First-principles data

| compound | symmetry | case | functional | remark | result |
|---|---|---|---|---|---|
| hexagonal La3Sb5Zr | #193 | - | r2SCAN+rVV10 | - | √⟨u²⟩ per Cartesian component for La at 298 K 0.090 Å; √⟨u²⟩ per Cartesian component for Zr at 298 K 0.079 Å; √⟨u²⟩ per Cartesian component for Sb at 298 K 0.088 Å |
| monoclinic BiSeTe | #12 | evaluated at temperature T = 300 K | r2SCAN+rVV10 | - | a-axis lattice thermal conductivity 1.1 W/(m·K); lattice contribution to the b-axis thermal conductivity 2.4 W/(m·K); κ_L,c 1.2 W/(m·K) |
| MgAl2O4 | Cmcm | at 300 K | r2SCAN | - | third- to second-order force ratio F_3/F_2 in percent at classical thermal displacements 11; percent of heat-carrying phonon scattering due to four-phonon processes 9; Wigner coherence term as a percentage of total κ_L 5 |
| C24H20BCs | I-42m | - | r2SCAN and r2SCAN+rVV10 | signs depend on the cell's orientation | electronic term of the EO tensor element r41 -0.35 pm/V; electronic term of the EO tensor element r63 -0.34 pm/V |
| hexagonal CuPbSm | #186 | - | r2SCAN | - | Drude plasma energy 1.8 eV; root mean square electron velocity on the Fermi surface 0.48 ×10⁶ m/s; Fermi-level density of states g(E_F) summed over spin 0.13 per eV per atom; electron–phonon mass-enhancement parameter λ 0.09; λ_tr 0.10; λ_tr-weighted median phonon energy 12 meV |
| tetragonal ordered Ba1.5Sr0.5CaMoO6 | #115 | - | r2SCAN | - | n (E ⊥ c) 2.099; refractive index for light polarized along the c axis 2.099 |
| rhombohedral GaInMg3O6 | #160 | - | r2SCAN | - | phonon contribution to the Helmholtz free energy (T = 50 K) 71 meV/atom; phonon contribution to the Helmholtz free energy (T = 100 K) 70 meV/atom; phonon contribution to the Helmholtz free energy (T = 200 K) 63 meV/atom; phonon contribution to the Helmholtz free energy (T = 298 K) 49 meV/atom; phonon contribution to the Helmholtz free energy (T = 600 K) -27 meV/atom; phonon contribution to the Helmholtz free energy (T = 1000 K) -184 meV/atom |
| orthorhombic CuO2Pt | #53 | evaluated at temperature T = 600 K | r2SCAN | - | Λ_median of heat-carrying phonons 78 nm; median velocity of the phonons responsible for heat conduction 2.5 km/s; median relaxation time τ of the heat carriers 29 ps |
| Rb2Te5 | C2/m | holes | r2SCAN+SOC | The undoped crystal's own electrons and holes change the coefficient by 10 μV/K or more up to 10¹⁸ per cm³ at 600 K and up to 10¹⁹ at 900 K, and the second set's often at heavier doping and lower temperature too. Those values, of which some even have their sign reversed, hang on the gap, and on giving electrons and holes the same relaxation time. r2SCAN usually makes a gap too narrow. HSE06 gives these bands a gap of 0.76 eV | maximum PF/τ at room temperature 13 ×10¹⁰ W/(m K² s); maximum PF/τ at 600 K 30 ×10¹⁰ W/(m K² s); maximum PF/τ at 900 K 42 ×10¹⁰ W/(m K² s) |
| monoclinic BiHO6Se2 | #9 | - | r2SCAN and r2SCAN+rVV10 | - | static k value 13.9 |
| cubic Ba2CaO6Te | #225 | holes | r2SCAN+SOC | - | 600 K Seebeck coefficient when doped to 1e+18 carriers per cubic centimeter 823 μV K⁻¹; 600 K Seebeck coefficient when doped to 1e+19 carriers per cubic centimeter 625 μV K⁻¹; 600 K Seebeck coefficient when doped to 1e+20 carriers per cubic centimeter 427 μV K⁻¹; 600 K Seebeck coefficient when doped to 1e+21 carriers per cubic centimeter 229 μV K⁻¹ |
| cubic ordered Cd0.75Zn0.25Se | #215 | Cd 3d core level, reference: cadmium, in space group 194 | r2SCAN | - | binding energy relative to the valence band maximum 404.25 eV; chemical shift of the core level -0.95 eV; core-level shift excluding final-state screening -1.94 eV; screening correction to the initial-state core-level shift 1.00 eV |